Computed values

At the r²SCAN+rVV10 level, the etch step (*Ge)GeH3 → *GeH + GeH2(g) (GeH2 leaving; once the site has reacted with 2 H2) on Ge(111) surface with each topmost Ge atom bonded to one H atom (1.25 nm² slab model) (remark: its k-points omit Γ, so the gap may be too wide; may include the relief of strain in an etched pit) shows a highest occupied energy level of the slab relative to vacuum after the reaction step and removal of any gaseous product of -4.71 eV and a lowest unoccupied eigenvalue of the reacted slab, referenced to the vacuum level, with no gas-phase products present of -3.15 eV.
According to DFT-r2SCAN, a native boron interstitial in BN (space group F-43m) (total spin moment of 0 μB in the +1 charge state and 1 μB in the 0 charge state, with a metastable structure in the +1 charge state) (remark: this method missed its lab check) has a transition level ε(1+/0) measured from the VBM of 2.05 eV and a transition level ε(1+/0) measured down from the CBM of 2.94 eV.
According to r²SCAN ΔSCF on r²SCAN+rVV10 geometries, a C atom (in a molecule with no bond to the surface; bonded to 3 H and N; one of 4 alike) of intact adsorbed Zr(NEtMe)4 on β-Si3N4(0001) surface with 6.0 NH2 and 6.0 NH groups per nm² (0.67 nm⁻² coverage) (remark: not checked against measurements) has a carbon 1s core-level binding-energy shift relative to gas-phase TEMAZ C bonded to 3 H and N, averaged over 4 atoms of -1.11 eV, an initial-state part of the C 1s shift (relative to C bonded to 3 H and N in gaseous Zr(NEtMe)4, a mean over 4 such atoms) of -0.25 eV and a final-state (screening) part of the C 1s shift (relative to C bonded to 3 H and N in gaseous Zr(NEtMe)4, a mean over 4 such atoms) of -0.86 eV.
According to HISS, an As dangling bond (backed by one Al, one Ga and one In) with added Br near the interface of Al2O3 on As-terminated In0.5Ga0.5As(001) (0.8 Å inside In0.5Ga0.5As from interface 2, where its bottom As-terminated (001) surface meets Al2O3) (remark: one site in one model; one charge is only metastable; a lower structure may be missing; the passivant also bonds to other atoms; the passivant doesn't stay bonded at the defect; the defect moves or rebonds away from this site; a nearby site is lower; a lower state of another sort isn't counted; the same calculation in HSE06 missed its lab check) has a trap energy ET − EV for the 0/-1 transition, with respect to the In0.5Ga0.5As valence band of -0.56 eV.
At the LDA on r²SCAN+rVV10 geometries level, a short-circuited metal-insulator-metal stack (metal: Pt(111), insulator: wurtzite Al0.67Sc0.33N(0001)) (8 cation planes thick, ordered alloy with zigzag chains of the rarer cation, fcc Pt strained to fit the film, single domain, with 1/3 O added for each outermost cation at its top interface, polarized away from the top interface) (remark: not checked against measurements; an interface reacted) shows an internal electric field along the film normal (positive along the polarization) of 3.6 MV/cm.
According to PBEsol on r²SCAN geometries, Hf_Pd in a-Pd80Si20 (averaged over sites) (remark: the same calculation in r2SCAN missed its lab check; a learned potential made the glass; some hops differ from the host atom's; sites were chosen for an easy hop of the host's atom) has a vacancy-assisted diffusion activation energy measured from the Pd self-diffusion value (difference of migration barriers, less the binding to the vacancy) of 0.18 eV.
According to DFT-PBEsol, monoclinic (P21/c) HfO2 with Ca on 3.12% of the cation sites, compensating vacancies on 1.56% of the O sites and uncompensated vacancies on 3.12% of the O sites (stress-free, one quasi-random Hf31CaO61 cell) (remark: not checked against measurements; a structure wasn't relaxed in its final electronic state; sensitive to the k-mesh or electronic state) has a total energy relative to the ferroelectric orthorhombic phase (Pca21) of -46.9 meV per formula unit.
According to PBE0-D3(BJ) on r²SCAN+rVV10 geometries, the reaction Al-O + CH3OH → Al-OCH3 + H-O of one molecule with one Al-O bond in a-LaAlO3 (one representative bond, r = 1.75 Å, attacked atom Al (neighbors O ×4), leaving atom O (neighbors Al ×2, La ×2, angles to the bond 85°/121°/126°)) (remark: barely checked against measurements; a learned potential made the glass; other bonds change too; probably about 0.2 eV too low, to judge by coupled cluster on molecules; the search is unsure in glasses with a metal; includes the molecule's move from another atom, where it may react more easily; the attacked bond doesn't fully break; a higher saddle may lie on the way) has an energy barrier relative to the most stable pre-reaction complex at the bond of 0.65 eV.
At the DFT-PBEsol level, In5 cluster adsorbed on the bare (100) surface of distorted cubic TaN (lowest in energy among the flat-lying isomers) (remark: a soft, vacancy-free slab, unlike the real crystal) shows a shortest intracluster In–In distance of 3.11 Å, a distance to the nearest surface N atom of 2.38 Å, a cluster net charge from Bader analysis of 0.35 e, a cluster-projected net spin moment, Hirshfeld scheme of 0.0 μB and an adhesion energy of the cluster to the support, without cluster relaxation energy (positive = attractive) of 6.75 eV.
At the DFT-r2SCAN level, an Al atom inserted into amorphous GeS2 (charge state +3, EF at midgap, averaged over the lowest-energy site of each cell) (remark: not checked against measurements; a learned potential made the glass; charge or spin leaves the guest in some cells; the guest binds to a flaw of the glass in some cells) shows a solution energy with respect to elemental bulk Al of 0.61 eV and a formation energy with μ_Al set to the energy of an isolated Al atom of -2.98 eV.
According to DFT-r2SCAN, titanium on the silicon site next to fluorine on the carbon site in 4H-SiC (4H, q = +1, C site (4 × Si at 1.88–1.90 Å) + Si site (4 × C at 1.88–1.89 Å)) has an average net Bader charge of 3 silicon atoms at a distance of 3.6 Å from the defect centre of 2.74 e, an average net Bader charge of 2 carbon atoms at a distance of 3.7 Å from the defect centre of -2.74 e and an average net Bader charge of 2 silicon atoms at a distance of 4.9 Å from the defect centre of 2.71 e.
At the r²SCAN+rVV10 on r²SCAN geometries level, cleavage along a (100) plane doped with Ni at Cu sites in Cu (space group Fm-3m) (Γ_Ni = 3.92 nm⁻² (1 per 4 primitive 2D cells), cell charge q = 0, cleaved between atomic planes spaced by 1.79 Å) (remark: not checked against measurements) shows a relaxed work of separation W_sep (both surfaces combined) of 4.32 J/m².
At the optB88-vdW//rev-vdW-DF2 level, the step CH3OH* → CH3* + OH* on the (211) surface of iridium precovered with 1.6 (Cp) per nm² (lateral cell area: 1.82 nm²) (remark: the same calculation in rev-vdW-DF2 missed its lab check on clean surfaces' barriers; the clean surface's cell may differ in width) shows a transition-state energy relative to that on the clean surface, both referenced to the gas phase of 0.16 eV.
According to ωB97M-V without VV10//ωB97X-D3(BJ), gaseous TiEt4 (name: tetraethyltitanium) has a dipole moment of 0.06 D.
At the DFT-HSE06 level, a regular Si-O bond near the interface of amorphous-SiO2-supported orthorhombic Hf0.5Zr0.5O2(100) (0.1 Å into the amorphous SiO2 from interface 2, total charge 0, reaction: among the atoms of Si-O + H2, a step that breaks Si-O and H-H and forms Zr-O, Si-H and O-H) (remark: one path at one site in one model; not checked against measurements) shows an initial-state energy relative to the isolated neutral site and gas-phase H2 of -0.02 eV and an energy of the reaction-path end point relative to the neutral site and H2 at infinite separation of 1.82 eV.
At the PBEsol on HSE06 geometries level, hafnium on the zirconium site next to fluorine on the oxygen site in monoclinic ZrO2 (charge 0, spin 1/2, on the O site with 3 Zr at a mean 2.09 Å, about C1 symmetry, nucleus: F with 1 Hf at 2.12 Å and 2 Zr at 2.23 to 2.29 Å, part of the defect, 2.23 Å from the atom with the most spin) shows a site spin magnetisation (Voronoi-cell integration) of 0.035 electrons.
According to transition-state theory on rev-vdW-DF2//r²SCAN+rVV10, the etch step H2O2(g) → H2O (near the surface, with no covalent bond to it) + O (on the site's own Si and its neighbour Si), with the surface's Si-Si parted (the first reaction of H2O2 near the Si-Si back bond of (*Si)(*SiH)2SiF) on Si(110) surface with each topmost Si atom bonded to one H atom (1.25 nm² slab model) (remark: r2SCAN+rVV10 missed its lab check on barriers; a structure isn't fully relaxed; another bond may react more easily) has a base-10 logarithm of the reaction rate in s⁻¹ per unoccupied site, starting from the gaseous reactant at 1 Torr and 25 °C of -1.4, a base-10 logarithm of the reaction rate in s⁻¹ per unoccupied site, starting from the gaseous reactant at 1 Torr and 250 °C of 0.2, a base-10 logarithm of the reaction rate in s⁻¹ per unoccupied site, starting from the gaseous reactant at 1 Torr and 600 °C of 1.2, a log10 of the forward rate constant (s⁻¹) at 25 °C, starting from the adsorbed reactant of 5.1 and a log10 of the forward rate constant (s⁻¹) at 250 °C, starting from the adsorbed reactant of 8.0.
At the transition-state theory on PBEsol with r²SCAN+rVV10's prefactor level, a single Si atom adsorbed on Mg(0001) (remark: the same calculation in r2SCAN+rVV10 missed its lab check on barriers) shows a surface-diffusion hop rate per path, lowest-barrier direction, 25 °C of 1.3e+10 s⁻¹, a surface-diffusion hop rate per path, lowest-barrier direction, 100 °C of 4.4e+10 s⁻¹ and a surface-diffusion hop rate per path, lowest-barrier direction, 250 °C of 1.7e+11 s⁻¹.
According to PBE0-D3(BJ)/SMD//B3LYP-D4, the cluster-model (Si10, H-capped, (111)-like) corner SiH-Si bond under oxidation by H2O2 with HCl in aqueous solution (extra explicit H2O: 3, etchant: 1 M and preassociated, oxidation: single-step) (remark: this method missed its lab check; the change with temperature is unreliable) has a log10(k_Eyring/s⁻¹) per bond at 80 °C with 1 mol/L pre-associated etchant of -7.7.
According to DFT-r2SCAN, an O atom (bonded to 2 In and 1 Ga; 3.30 Å from the defect) at an O vacancy (charge +2; the missing O was bonded to 1 In and 2 Ga; nearest metals Ga at 1.8 Å, In at 1.9 Å, Ga at 2.9 Å, Ga at 3.2 Å and In at 3.7 Å) in amorphous In-Ga-O with In:Ga = 1:1 (remark: such values missed their lab check; a learned potential made the glass) has a ¹⁷O quadrupolar coupling constant C_Q of 5.79 MHz and a quadrupole asymmetry parameter η of 0.29.
At the DFT-r2SCAN level, an In atom inserted into amorphous La2Si2O7 (ensemble mean over amorphous models, lowest-energy site in each) (remark: not checked against measurements; a learned potential made the glass) shows a transition level ε(3+/1+) measured from the VBM of 2.13 eV and a transition level ε(1+/0) measured from the VBM of 4.00 eV.
At the r²SCAN+rVV10 level, a T-phase (P4mm) PbZr0.5Ti0.5O3 (001) layer between two grounded V (001) contacts (17 cation planes thick, ending in (Zr,Ti)O2, ordered alloy, bcc V strained to fit the film, abrupt single-domain model) (remark: this method missed its lab check; the electrode is strained by up to 5.3%; carriers spilled into the film in r2SCAN+rVV10, so barriers and fields reflect a pinned band edge, not the interface; includes any change in the interface's bonding) shows an effective screening length λ_eff of 0.013 Å.
According to HSE06 ΔSCF on r²SCAN+rVV10 geometries, a C atom (bonded to 3 H and O) of intact adsorbed MeOH on chlorine-terminated monoclinic HfO2(-111) (2.3 terminal Cl/nm², 6.9 bridging Cl/nm²) (0.76 nm⁻² coverage) (remark: not checked against measurements) has a shift in carbon 1s binding energy from that of C bonded to 3 H and O in methanol vapor of -0.15 eV.
At the RPBE + transition-state theory with a kT/h prefactor level, model 2 of the a-HfO2/a-SiO2 interface with a nearby oxygen vacancy (5.3 Å into the amorphous SiO2 from interface 1, total charge 0, reaction: Si-Si + HF → Si-F + H-Si) (remark: one path at one site in one model; not checked against measurements) shows a log10 of the ZPE-corrected forward rate constant in s⁻¹ at 125 °C of -0.8, a log10 of the ZPE-corrected forward rate constant in s⁻¹ at 400 °C of 5.0, a log10 of the ZPE-corrected reverse rate constant in s⁻¹ at 125 °C of -22.6 and a log10 of the ZPE-corrected reverse rate constant in s⁻¹ at 400 °C of -7.9.
According to rev-vdW-DF2, one substitutional Ag at a first-layer N site on TiN(100) (off-site relaxation of Ag) (remark: this method missed its lab check on pure metals) has a substitution energy E_sub, Ag on N site, μ_Ag = μ(bulk Ag), μ_N = μ(NH3, gas) − 3/2 μ(H2) of 2.36 eV and an energy change on moving the impurity to this site from an equivalent site 4.3 Å below the surface of -5.75 eV.
At the LAK with a full core hole on r²SCAN geometries level, the O atom (of those within 4 Å) whose 1s level changes most at an O vacancy (charge 0) in In-Ga-Zn oxide (amorphous, 2:1:3 metal atomic ratio) (remark: such values missed their lab check; a learned potential made the glass; some sites may ionize in a larger cell; some sites include a lasting rearrangement of the glass) shows a spectral centroid Ec of the O K-edge absorption over 528–548 eV at 1 eV broadening, calibrated using the measured ZnO peak and averaged over the 4 sites with 2 In + 2 Zn coordination of 538.31 eV, a mean O K-edge centroid energy for O bonded to 1 In, 1 Ga and 2 Zn (5 sites, 528–548 eV window, 1 eV broadening, calibrated against the experimental ZnO peak) of 538.53 eV, a site-averaged O K-edge onset shift ΔE_onset (27 sites, relative to the same atom in the defect-free cell) of -0.36 eV, a shift of the O K-edge absorption threshold with respect to the same atom in the absence of the defect, minimum across 27 sites of -1.23 eV, a displacement of the oxygen K-edge absorption threshold energy from the same atom's defect-free value, maximum over 27 sites of 0.12 eV and an O K-edge onset shift std. dev. (1σ, 27 sites) of 0.28 eV.
According to r²SCAN ΔSCF on r²SCAN+rVV10 geometries, a C atom (bonded to 2 N and C; one of 2 alike) of intact adsorbed bis(N,N'-diisopropylacetamidinato)magnesium on α-cristobalite SiO2(101) with 4.9 single silanols per nm² (coverage 0.61 per nm²) (remark: its lab check passed, but had no case like this; at best metastable, as a reacted form is lower) has a C 1s BE (vs. E_vac of the adsorbate-free surface, one-point calibration to experiment) of 291.81 eV.
According to DFT-HSE06, W on Si's site in zinc-blende SiGe (space group F-43m) (an ordered alloy, charge 0, spin 1, about Td symmetry, nucleus: W with 4 Ge at 2.48 to 2.49 Å, part of the defect and with the most spin) (remark: transition-metal guests' couplings missed their lab check; much of the isotropic part may be the PAW potential's error; the PAW potential made test molecules' isotropic parts too large; the orbital term is left out, and may be large; the isotropic part lacks core polarization; in a test radical the isotropic part was over 25% off the all-electron value) has a tungsten-183 isotropic HFCC of -44.7 MHz.
At the r²SCAN on HSE06 geometries level, a native nitrogen interstitial next to scandium on the aluminum site in wurtzite AlN (space group P63mc) (charge +1, spin 1, about Cs symmetry, nucleus: N with 4 Al at 1.84 to 1.91 Å, 2.72 Å from the atom with the most spin, mean of 2 alike) (remark: in a test radical the isotropic part was over 25% off the all-electron value) shows an isotropic hyperfine parameter A_iso of ¹⁴N of 3.17 MHz and a dipolar hyperfine coupling T of ¹⁴N (A∥ = A_iso + 2T) of 1.00 MHz.
According to r²SCAN on HSE06 geometries, Zn on Al's site next to interstitial H in alpha-Al2O3 (space group R-3c) (charge +1, spin 1/2, about C1 symmetry, nucleus: O with 4 Al at 1.88 to 2.04 Å, 2.45 Å from the atom with the most spin) (remark: in a test radical the isotropic part was over 25% off the all-electron value) has a ¹⁷O hyperfine coupling (Axx + Ayy + Azz)/3 of -28.8 MHz and an electron–nuclear dipolar coupling constant T for ¹⁷O (A∥ = A_iso + 2T) of -30.2 MHz.
According to r²SCAN on r²SCAN+rVV10 geometries, a C atom (bonded to 3 H and C; one of 2 alike) of intact adsorbed iPrOH on hydroxylated wurtzite ZnO(0001) with a bridging OH density of 5.6 × 10¹⁴ cm⁻² (0.92 nm⁻² coverage) (remark: the slab has an unscreened polarization field; at best metastable, as a reacted form is lower; a bond of the surface opens) has a Bader effective charge of carbon in the ground state of 0.00 e, a Q_Bader of C (final state, incl. core-hole charge) of -1.09 e and a Bader electrons gained by the adsorbate upon core-hole creation (overestimates the charge transfer) of 0.11.
According to optB86b-vdW on r²SCAN geometries, In in solid solution in nickel silicide NiSi2 (space group Fm-3m) (chemical-potential range limited by precipitation of the pure elements or by vacancies forming spontaneously, without other compounds as competing phases) (remark: the same calculation in r2SCAN missed its lab check; this route is in doubt) has a Q (V_Si mechanism, equilibrium, Ni-rich, from the most stable site) of 1.10 eV and an activation energy for Si-vacancy-mediated diffusion at equilibrium under Si-rich conditions, referenced to the most stable site of 1.59 eV.